First-principles data

SnGeSe2 (space group C2/m) / optB88-vdW (remark: doubtful: it includes the strain energy of another functional's geometry) / E − E(C2/m ordering): -4.655 meV per atom